Calculated properties

ThPtGe in P63mc, compare: mixture / LDA against the same mixture / LDA decomposition energy (compound minus competing-phase mixture): -74 meV per atom
δ-Ni3Sb, compare: mixture / LDA against the same mixture / LDA decomposition energy (compound minus competing-phase mixture): -28 meV per atom
orthorhombic TaRhP in Pnma, compare: mixture / LDA against the same mixture / LDA decomposition energy (compound minus competing-phase mixture): -7 meV per atom
rhombohedral Al17Mo4S32 in R3m, compare: mixture / LDA against the same mixture / LDA decomposition energy (compound minus competing-phase mixture): -35 meV per atom